Simulation summary

[r2SCAN+D3(BJ)] WZ aluminium arsenide, (112̄0) face, thickness t = 10.0 Å: electron affinity = 3.84 eV; vs expt.: AlAs (F-43m): electron affinity = 3.5 eV (approximate value)